Computed values

We ran DFT-HSE06 on InGa3P2Sb2 in C2, monoclinic (remark: doubtful: it includes the strain energy of another functional's geometry) and found that its ΔHf is -0.31 eV atom⁻¹. We ran DFT-PBEsol on Cu3In4 in R-3m, rhombohedral and found that its average volume per atom is 18.2 Å³ per atom. When CoNiF2Br2 in Pm, monoclinic is calculated with PBEsol+DMFT, the maximum long-time d-shell magnetic moment in the paramagnetic phase is 2.913 Bohr magnetons and the largest equal-time local magnetic moment of any d shell is 2.929 Bohr magnetons. We ran HSE03 on BaCa2Y in P4/mmm, tetragonal and found that its computed energy gap is 0.00 eV.